DFT results

Q: What does PBEsol ΔSCF on r2SCAN+rVV10 geometries give for a Sn atom (bonded to 4 N, and to 3 W of the surface) of intact adsorbed Sn(NMe2)4 on bare W(110) (coverage 0.88 per nm²) (remark: not checked against measurements; at best metastable, as a reacted form is lower)?
A: The core-level Sn 3d5/2 binding-energy shift (relative to Sn bonded to 4 N in gaseous Sn(NMe2)4, after adding the adsorbate-free surface's work function) is -1.03 eV.

Task: estimate the HSE06 ΔSCF on r2SCAN+rVV10 geometries result for a Sn atom (bonded to 4 Cl, and to 2 O of the surface) of intact adsorbed SnCl4 on a-HfO2 with OH coverage of 6.7 nm⁻² (at a coverage of 0.84/nm²) (remark: not checked against measurements; one small patch, and a learned potential made the glass).
Answer: Sn 3d5/2 binding energy shift relative to Sn bonded to 4 Cl in gas-phase SnCl4 -2.97 eV